Calculated properties

Al4As4CdSe (R3m, no. 160); r²SCAN; volume per atom 23.9 A^3/atom